Calculated properties

r2SCAN+rVV10 gives the reaction Y-O + H2 → Y-H + H-O of one molecule with one Y-O bond in amorphous phase of Y2O3 (after reaction at a representative 2.29 Å Y–O bond, attacked Y with 6 O neighbours, leaving O with 4 Y at 99°, 114°, 120° to the bond) (remark: a learned potential made the glass; other bonds change too; the molecule splits at another bond first; the attacked bond doesn't fully break) a distance between the attacked Y and the leaving O of 2.60 Å, an Y···H separation of the attacked centre and the guest molecule's attacking atom of 2.21 Å, a distance between the molecule's attacking and transferred hydrogen atoms of 3.39 Å and an internuclear distance r from the migrating H to the leaving-group O of 1.04 Å.